Calculated properties

Cu_In near the a-HfO2/a-In3GaZn2O8 interface, interface 2, depth 0.6 Å into a-In3GaZn2O8, 6 oxygen neighbors | TASK (remark: one site in one model; one charge is only metastable; the glass itself may hold the carrier; includes a wider rearrangement of the stack; involves a charge at which the stack's own anions bond to each other; not converged with the cell's size) | thermodynamic charge-state transition energy (+1/0) measured from the valence band top of amorphous In3GaZn2O8: -0.99 eV
Zn_Al near the a-Al2O3/a-In3GaZn2O8 interface, interface 1, depth 1.3 Å into a-Al2O3, 4 oxygen neighbors | HISS (remark: one site in one model; includes a wider rearrangement of the stack; involves a charge at which the stack's own anions bond to each other; the same calculation in HSE06 missed its lab check) | thermodynamic charge-state transition energy (+1/-1) measured from the valence band top of amorphous In3GaZn2O8: 1.69 eV